ScN (Fm-3m), stretched along [111], otherwise unconstrained | DFT (r2SCAN) (remark: past the first instability in r2SCAN) | distance between the Sc-N neighbours that the load stretches most (at 10% tensile strain): 2.310 Å | distance between the Sc-N neighbours that the load stretches most (at 12.5% tensile strain): 2.329 Å | distance between the Sc-N neighbours that the load stretches most (at 15% tensile strain): 2.348 Å | distance between the Sc-N neighbours that the load stretches most (at 17.5% tensile strain): 2.369 Å | distance between the Sc-N neighbours that the load stretches most (at 20% tensile strain): 2.390 Å | distance between the Sc-N neighbours that the load stretches most (at 22.5% tensile strain): 2.412 Å